Simulation summary

Crystal, Space group, Functional, E_f [eV atom⁻¹], measured
Lu₄O₅, I4/m, DFT-r2SCAN, -3.28, -
Ni₆TaW, Pmm2, DFT-r2SCAN, -0.21, -
Cu₂Hg₂Se₅Si, C222₁, r²SCAN+rVV10, -0.31, -
Al₅N₄, I-4, DFT-r2SCAN, -1.14, -
TiMn3RuP4, C2/m, r²SCAN+rVV10, -0.69, -
LaN₃Sc₂, Imm2, DFT-r2SCAN, -1.86, -
F₈RuZr, P4/mmm, r²SCAN+rVV10, -2.81, -
Co₃Ir₂O₇, Pmn2₁, r²SCAN+U, -1.04, -
HgMgP₄Si₂, I-4, DFT-r2SCAN, -0.33, -
CuPSn, P6₃/mmc, r²SCAN+rVV10, 0.07, -
Al₂MnZn, I4/mmm, DFT-r2SCAN, -0.21, -
delafossite AgScO2, R-3m, DFT-r2SCAN, -2.50, -
B₃Mn₇, P6₃mc, DFT-r2SCAN, -0.18, -
calcium carbonate (CaCO₃), P-1, DFT-r2SCAN, -2.43, "CaCO3 (phase not stated): formation enthalpy = -1207.1 kJ/mol (298 K, polymorph not named, listed separately from calcite)"
Mg₂O, P-3m1, DFT-r2SCAN, -1.72, -
CrSi₃, C2/m, DFT-r2SCAN, -0.10, -